First-principles data

With transition-state theory on optB88-vdW//r2SCAN+rVV10 (no better than guessing on published processes), we obtain for the initial uptake of tricarbonyl(trimethylenemethane)ruthenium after the inhibitor bis(dimethylamino)dimethylsilane (100 Pa; a layer with a one-molecule gap in each cell wherever it stays) on adsorbate-free Ru(0001) versus β-phase Si3N4(0001) with coverages of 6.0 OH nm⁻² and 6.0 NH nm⁻² (precursor at 10 Pa) (remark: r2SCAN+rVV10 missed its lab check on sticking probabilities; first steps on ideal surfaces, not a film's selectivity; the limits are for a further step that takes 1 s or no time; the slab has a lower form; this approach missed its lab check on selectivity; uptake on Ru(0001) may be too high) a lower limit of lg of the ratio of uptake rates, Ru(0001) over hydroxylated Si3N4, at 250 °C of 10.0 and an upper bound of log10 of the Ru(0001)-to-hydroxylated-Si3N4 uptake-rate ratio at 250 °C of 11.3.